First-principles data

LAK predicts that δ-AuSn in P63/mmc (-2% uniaxial strain along [11-20]) has a density of states within about 0.2 eV of the Fermi level of 0.335 states/eV per atom, a mean Fermi velocity of 11.53 10⁵ m/s and a uniaxial stress, positive in tension of -0.538 GPa.
DFT (LDA) gives trigonal Ga2BAl3N6 in P31m (+1% biaxial strain parallel to (0001)) a calculated band gap of 3.23 eV.
DFT (PBE) predicts that tetragonal Mn2ReCSn in P4/mmm (+1% biaxial strain parallel to (001)) has a net magnetic moment of 0.53 μB/atom.
EAM (force field) predicts that rhombohedral PtCu2Al in R-3m has a lowest optical phonon at the zone centre (negative if imaginary) of 67.00 cm⁻¹.
DFT (r2SCAN) gives VNbO4 in Cmmm a net magnetic moment of 0.33 μB/atom.
DFT (PBE) gives orthorhombic Si2GeO6 in C222 a mean electron effective mass of 0.54 m_e.
SevenNet-0 (machine-learned potential) predicts that trigonal Ru6CN2 in P312 (remark: doubtful: it relaxed to a cell whose proportions differ from the given one's by over 8%) has a volume of 11.4 Å³/atom.
LDA (VWN) predicts that TiTaCN in P3m1 has a density of states within about 0.2 eV of the Fermi level of 0.742 states/eV per atom and a mean Fermi velocity of 2.606 10⁵ m/s.
DFT (r2SCAN) predicts that monoclinic Al3GaO6 in Cm (-3% biaxial strain parallel to (010)) has a mean electron effective mass of 0.38 m_e.
rev-vdW-DF2 predicts that monoclinic Sn3GeO4 in Cm (remark: doubtful: the cell's symmetry or starting geometry may have kept it from a lower structure) has a volume of 17.2 Å³/atom.
rev-vdW-DF2 predicts that hexagonal MnNiP in P-62m (remark: doubtful: it includes the strain energy of another functional's geometry) has a formation energy of -0.55 eV/atom.
HSE06@PBE gives BiSbAs2O10 in P-1 (+2% biaxial strain in the (100) plane, other dimensions held) a calculated band gap of 2.13 eV.
PET-OMat-S (machine-learned potential) gives RuCo4Si10 in I4/mmm a lowest optical phonon at the zone centre (negative if imaginary) of 88.19 cm⁻¹.
MACE-MPA-0 (machine-learned potential) predicts that ScBiAl2O6 in R3 (+0.8% uniaxial strain along [0001]) has a volume of 10.9 Å³/atom.
DFT (LDA) gives tetragonal AlGaB2N4 in P-42m a calculated smallest direct gap of 3.368 eV.
DFT (PBEsol) gives hexagonal Ta4RuN5 in P-6m2 a calculated band gap of 0.00 eV.